At the PET-MAD-S 1.6 (machine-learned potential) level, CdHgTe2 (P3m1) (P3m1 order with 12% unlike pairs) shows an E_f of -0.40 eV/atom.